DFT results

| Compound | Symmetry | Method | Result |
|---|---|---|---|
| sulvanite-type Cu$_3$S$_4$Ta | P$\bar{4}$3m | r²SCAN | Cu 3d electron count per atom (filled states) 9.7; VBM-referenced center of mass of the occupied Cu 3d partial DOS -2.07 eV; Ta 5d electron count per atom (filled states) 4.0; S 3p electron count per atom (filled states) 4.6; VBM-referenced center of mass of the occupied S 3p partial DOS -3.58 eV |
| triclinic Np$_3$O$_{10}$U$_2$ | P$\bar{1}$ | r²SCAN+U | U 6d electron count per atom (filled states) 1.4; VBM-referenced center of mass of the occupied U 6d partial DOS -5.16 eV; U 5f electron count per atom (filled states) 2.7; VBM-referenced center of mass of the occupied U 5f partial DOS -1.20 eV; Np 6d electron count per atom (filled states) 1.3; VBM-referenced center of mass of the occupied Np 6d partial DOS -5.11 eV |
| orthorhombic AgGa$_4$IrY$_2$ | Amm2 | r²SCAN | Ga 4s electron count per atom (filled states) 1.1; centroid of the occupied Ga 4s PDOS (E$_F$ = 0) -6.78 eV; Ga 4p electron count per atom (filled states) 2.3; centroid of the occupied Ga 4p PDOS (E$_F$ = 0) -3.03 eV |
| In4Sb2S9 | P-3c1 | r²SCAN | In 5s electron count per atom (filled states) 0.9; VBM-referenced center of mass of the occupied In 5s partial DOS -6.60 eV; In 5p electron count per atom (filled states) 1.5; Sb 5s electron count per atom (filled states) 1.9; VBM-referenced center of mass of the occupied Sb 5s partial DOS -7.98 eV; Sb 5p electron count per atom (filled states) 2.2 |